Q: What does r²SCAN+U give for Fr₂CeF₆ (space group P3̄m1)?
A: The energy of formation is -3.58 eV per atom.

Task: estimate the DFT (r2SCAN) result for Rh₃IrGe₄ (space group Pm).
Answer: elastic constant (C11) 350 GPa, elastic constant (C12) 144 GPa, elastic constant (C13) 136 GPa, elastic constant (C22) 160 GPa, elastic constant (C23) 158 GPa and elastic constant (C33) 274 GPa